First-principles data

When the transition state of the gas-phase protolysis WH2Cp2 + CH3OH → WH2(CH3O)Cp + CpH (singlet path) is calculated with ωB97X-D3(BJ), the length of the breaking W–C bond is 2.14 angstrom, the MBO of the breaking W–C bond is 2.17, the length of the breaking H–O bond is 1.24 angstrom, the MBO of the breaking H–O bond is 0.39, the r(W–O) for the bond being formed is 2.10 angstrom and the Mayer bond order of the incipient W···O bond is 0.58.